Calculated properties

compound & case & method & remark & E_B(C 1s) (adsorbate-free surface E_vac = 0, calibrated to one experimental line) [eV] \\
\hline
hydroxylated monoclinic HfO2(001), with 7.6 bridging OH per nm² & C atom (in C4HF6; bonded to H, F and 2 C) of reacted hexafluorobutadiene (turned into C4HF6 (with H from the slab, on Hf and O)), coverage 0.95 per nm² & HSE06 ΔSCF on r2SCAN+rVV10 geometries & its lab check passed, but had no case like this; other products may be lower & 293.20 \\
α-quartz SiO2(10-10) with 7.6 vicinal silanols per nm² & C atom (bonded to 3 H and Ga; one of 3 alike) of intact adsorbed GaMe3, adsorbed at an areal density of 0.76/nm² & PBEsol ΔSCF on r2SCAN+rVV10 geometries & its lab check passed, but had no case like this & 289.01 \\